Q: What does r²SCAN give for Cu_i–Al_Hf in monoclinic hafnia (charge 0) (remark: such values missed their lab check, which had only other elements)?
A: The initial-state chemical shift of the hafnium 4f binding energy for one atom 3.8 Å from the centre of the defect, referenced to the perfect lattice is 0.07 eV.